DFT results

PBE0-D3(BJ) predicts that gaseous Al(CH3CH(CH2)CH3)2(CH3O) has a dipole moment of 1.18 D, a HOMO energy of -6.88 eV, a calculated HOMO-LUMO gap of 6.57 eV, a zero-point energy of 747.5 kJ/mol and a standard entropy at 298 K of 534 J/(mol K). DFT (r2SCAN) gives cleavage through a sheet of interstitial N in the (0001) plane of Ru [P63/mmc] (3.95 N per nm² or 1 per 4 primitive cells of the plane, neutral cell, cut between atomic planes 2.13 Å apart) a rigid separation energy (at a rigid opening of 2.2 Å) of 4.415 J/m² and a rigid separation energy (rigidly separated, far apart) of 4.693 J/m². r2SCAN+rVV10//rev-vdW-DF2 gives SiBrCl3 adsorbed on Si-terminated TaSi2(10-12) (remark: the same calculation in rev-vdW-DF2 missed its lab check) an adsorption energy (negative if bound) of -0.46 eV and a formation energy (against HCl(g), SiH4(g), HBr(g) and H2(g)) of -3.72 eV. RPBE gives Mn at the Cu(111)/Ta₂N(0001) coincidence interface (trigonal Ta₂N, Ta-terminated) (one impurity atom per 0.72 nm², near-coincidence match of 13:9 surface cells, in-plane rotation 13.9°, misfit accommodated by straining Ta₂N -1.2% and -1.2%) (remark: the same calculation in r2SCAN missed its lab check; an idealized interface, with no sites tried inside the Ta2N; the conductor would break within itself first) a Rice-Wang change in the work of separation per solute atom (negative if embrittling) (solute on the Ta2N fracture surface) of 0.31 eV. ωB97M-V//ωB97X-D3(BJ) gives gaseous RuH⁺ (quintet, cation of: ruthenium monohydride) (remark: a ground state's spin is unsure) an electronic energy of the triplet relative to the quintet of -0.20 eV. RPBE//rev-vdW-DF2 gives the decomposition of chemisorbed or physisorbed SiF₃I to surface-bound SiF₃ and I on Ni/Si-terminated NiSi(111) an energy of the transition state relative to the gas-phase reactant of 0.65 eV. PBE0-D3(BJ)//ωB97X-D3(BJ) predicts that gaseous SbFBr (name: bromofluoroantimony) (remark: not checked against measurements) has a vertical ionization energy of 8.43 eV, an adiabatic ionization energy of 8.35 eV and a vertical electron affinity of 1.44 eV. DFT (r2SCAN) gives an O atom (bonded to 4 In; to 3 In without the defect; 2.78 Å from the defect) at an O vacancy holding two H (charge 0; as two H on metals; the missing O was bonded to 1 In, 1 Ga and 2 Zn; nearest metals Ga at 1.8 Å, Zn at 2.0 Å, In at 2.2 Å, Zn at 2.3 Å and In at 3.6 Å) in amorphous InGaZnO4 (cooled at 270 K/ps) (remark: such values missed their lab check; a learned potential made the glass) a quadrupole coupling C_Q of ¹⁷O of 3.12 MHz and a field-gradient asymmetry η of 0.46.